DFT results

Crystal	Symmetry	Method	Result
Rb2BaPa2O7	I4/mmm	HSE06 hybrid DFT	theoretical band gap 4.98 eV
Cr2RhWO8	Cmmm	r2SCAN + SOC	orbital moments (spins along c, Cr) -0.034 μB; orbital moments (spins along c, Rh) 0.019 μB; orbital moments (spins along b, Cr) -0.026 μB; orbital moments (spins along b, Rh) -0.014 μB
Tl3CrS3	P2_1/m	HSE06 hybrid DFT	theoretical least direct gap 1.24 eV; theoretical band gap with spin-orbit coupling 0.64 eV
ScIn2Br5	C2/c	r2SCAN+rVV10	energy above hull 15 meV/atom; cohesive energy 3.45 eV/atom; density 4.59 g/cm³
C12H12Cl4N2O2U	P-1	r2SCAN+rVV10	mean Bader basin volume (N) 13.3 Å³; mean Bader basin volume (H) 5.2 Å³; mean Bader basin volume (U) 16.1 Å³; mean Bader basin volume (C) 10.4 Å³; mean Bader basin volume (O) 16.5 Å³; mean Bader basin volume (Cl) 34.4 Å³
Fe(SeO3)2	P21/c	r2SCAN+U	energy above hull 85 meV/atom; density 3.86 g/cm³
Sc2RhAl3	R-3m	r2SCAN meta-GGA	resistivity times mean free path along worst axis 14.1 ×10⁻¹⁶ Ω m²
Ba3CoNb2O9	P-3m1	r2SCAN+U	electrons per atom (filled shells, O 2p) 5.1; band centre from the valence band top (filled shells, O 2p) -2.43 eV
Rb3BiV2O8	P-3m1	r2SCAN + SOC	valence spin splitting 0.00 meV; valence spin splitting coefficient α 0.00 eV Å; conduction spin splitting 0.00 meV; conduction spin splitting coefficient α 0.00 eV Å
Ba6NiIn2	P2_1/c	r2SCAN meta-GGA	electrons per atom (filled shells, In 5p) 3.3; band centre from the Fermi level (filled shells, In 5p) -0.75 eV
LaRh2GeBi	P4/nmm	r2SCAN meta-GGA	states at Fermi level with spin-orbit coupling 0.53 per eV per atom
C12H11NO2	P-1	r2SCAN+rVV10 shifted to the HSE06 gap	refractive index at 589 nm (at 21° from a) 1.54; refractive index at 589 nm (perpendicular to the ac plane) 1.91; refractive index at 589 nm (at 27° from c) 2.23